DFT results

gallium-doped wurtzite Al$_{0.75}$Sc$_{0.25}$N (16.7% of cation sites), (0001) thin film under -2% biaxial strain, one quasirandom Al$_{28}$Sc$_{12}$Ga$_{8}$N$_{48}$ supercell by r2SCAN+rVV10 -> mean Bader charge of Al 2.50 e, mean Bader charge of Ga 1.65 e, mean Bader charge of Sc 1.88 e, mean Bader charge of N -2.20 e
polar orthorhombic HfO$_{2}$ (space group 29) with cation-site Al at 6.25% and compensating O vacancies on 1.56% of the O sublattice, ε$_{xx}$ = ε$_{yy}$ = -2% referred to the polar phase's (111) plane, this phase's own lowest-energy orientation, one SQS realization, Hf$_{30}$Al$_{2}$O$_{63}$ by r2SCAN+rVV10 (remark: the best-oriented polar phase is strongly distorted) -> mean Bader charge of Al 2.59 e, mean Bader charge of Hf 2.73 e, mean Bader charge of O -1.38 e
Y-substituted Al$_{0.67}$Sc$_{0.33}$N in the zinc blende structure, with an Y cation site fraction of 8.33%, relaxed lattice parameters and positions (zero stress), one Al$_{28}$Sc$_{16}$Y$_{4}$N$_{48}$ SQS, no configurational averaging by r2SCAN+rVV10 -> mean Bader charge of Al 2.48 e, mean Bader charge of Sc 1.86 e, mean Bader charge of Y 1.94 e, mean Bader charge of N -2.23 e
HfO$_{2}$ (Pbcn, SG 60) with aluminum at 6.25% of cation sites, charge neutrality being kept by oxygen vacancies at 1.56% of oxygen sites, relaxed lattice parameters and positions (zero stress), one Hf$_{30}$Al$_{2}$O$_{63}$ SQS, no configurational averaging by r2SCAN+rVV10 -> mean Bader charge of Al 2.60 e, mean Bader charge of Hf 2.73 e, mean Bader charge of O -1.38 e
h-BN-like AlN with 12.5% Ge and 4.17% compensating vacancies on the cation sublattice, constrained to be planar, relaxed lattice parameters and positions (zero stress), one Al$_{40}$Ge$_{6}$N$_{48}$ SQS, no configurational averaging by r2SCAN+rVV10 -> mean Bader charge of Al 2.53 e, mean Bader charge of Ge 2.16 e, mean Bader charge of N -2.38 e
wurtzite Al$_{0.67}$Sc$_{0.33}$N alloyed with Be at 8.33% of the metal sites and O at 8.33% of the non-metal sites, relaxed lattice parameters and positions (zero stress), one Al$_{28}$Sc$_{16}$Be$_{4}$N$_{44}$O$_{4}$ SQS, no configurational averaging by r2SCAN+rVV10 -> mean Bader charge of Al 2.50 e, mean Bader charge of Sc 1.90 e, mean Bader charge of Be 1.73 e, mean Bader charge of N -2.29 e, mean Bader charge of O -1.55 e
polar orthorhombic Hf$_{0.5}$Zr$_{0.5}$O$_{2}$ (space group 29) with cation-site Al at 6.25% and compensating O vacancies on 1.56% of the O sublattice, (111) thin film under +1% biaxial strain, one quasirandom Hf$_{15}$Zr$_{15}$Al$_{2}$O$_{63}$ supercell by r2SCAN+rVV10 -> mean Bader charge of Al 2.59 e, mean Bader charge of Hf 2.73 e, mean Bader charge of Zr 2.69 e, mean Bader charge of O -1.37 e
zinc blende AlN with Mg on 2.08% of the cation sites and O on 2.08% of the anion sites, stress-free, one quasi-random Al47MgN47O cell by r2SCAN+rVV10 -> mean Bader charge of Al 2.49 e, mean Bader charge of Mg 1.69 e, mean Bader charge of N -2.49 e, mean Bader charge of O -1.78 e
yttrium-doped Al$_{0.75}$Sc$_{0.25}$N, rocksalt phase, doping level 2.08% of cation sites, relaxed lattice parameters and positions (zero stress), one Al$_{35}$Sc$_{12}$YN$_{48}$ SQS, no configurational averaging by r2SCAN+rVV10 -> mean Bader charge of Al 2.53 e, mean Bader charge of Sc 1.89 e, mean Bader charge of Y 1.95 e, mean Bader charge of N -2.36 e
layered hexagonal (held flat) Al0.67Sc0.33N with compensating vacancies on 2.08% of the cation sites and compensating vacancies on 2.08% of the N sites, stress-free, one quasi-random Al31Sc16N47 cell by r2SCAN+rVV10 -> mean Bader charge of Al 2.51 e, mean Bader charge of Sc 1.88 e, mean Bader charge of N -2.29 e
ZB AlN containing 16.7% calcium and 16.7% silicon (cation basis), relaxed lattice parameters and positions (zero stress), one Al$_{32}$Ca$_{8}$Si$_{8}$N$_{48}$ SQS, no configurational averaging by r2SCAN+rVV10 -> mean Bader charge of Al 2.48 e, mean Bader charge of Si 3.11 e, mean Bader charge of Ca 1.42 e, mean Bader charge of N -2.41 e